Calculated properties

Interstitial Na in orthorhombic Sb2Se3 (Pnma) was studied in DD-RSH-CAM, where its shortest Na–Se bond length, q = +1 equals 2.88 Å.